compound  space group  method  remark  net magnetization [μB/atom]
CePd3As2  C2/m, No. 12  r²SCAN  the magnetic order is undecided  0.0